We ran DFT-r2SCAN on the Ga dopant occupying Si site 2 in layer 4 of an amorphous Ti<sub>0.62</sub>(Si,Ge)0.38 contact to Si<sub>0.5</sub>Ge<sub>0.5</sub> (2 Ge and 2 Si nearest neighbors, sample 1) and found that its volume added by the dopant is 0.992 Å³, its energy left once the dopant is taken out is 0.0012 eV and its volume change left once the dopant is taken out, in size is 0.45 Å³.